{"compound": "trigonal Tl2Bi2S", "space_group": "No. 164", "method": "r2SCAN+rVV10", "shear modulus [GPa]": 10, "Young's modulus [GPa]": 26}
{"compound": "monoclinic Ca2AgFeO6", "space_group": "No. 14", "method": "r2SCAN+U", "largest atomic moment [μB]": 3.55, "magnetisation [T]": 0.00, "lead of parallel spins over the best other order [meV per magnetic atom]": -160}
{"compound": "Mn2FeSi", "space_group": "P4/nmm", "method": "r²SCAN", "largest atomic moment [μB]": 3.17, "magnetisation [T]": 0.34, "size of the spin polarisation at Fermi level [%]": 34}
{"compound": "orthorhombic Mn2SnSe4", "space_group": "No. 65", "method": "r2SCAN+rVV10", "calculated band gap [eV]": 0.00}
{"compound": "tetragonal LaYMgO4", "space_group": "No. 129", "method": "r²SCAN", "formation energy [eV/atom]": -3.44}
{"compound": "trigonal Tl2Cd3Se4", "space_group": "No. 164", "method": "HSE", "calculated least direct gap [eV]": 1.08}
{"compound": "tetragonal Th2N2Te", "space_group": "No. 139", "method": "rev-vdW-DF2", "net magnetic moment [μB/atom]": 0.00}
{"compound": "NiVO3", "space_group": "C2/m", "method": "r²SCAN", "magnetisation [T]": 0.00, "lead of parallel spins over the best other order [meV per magnetic atom]": -18}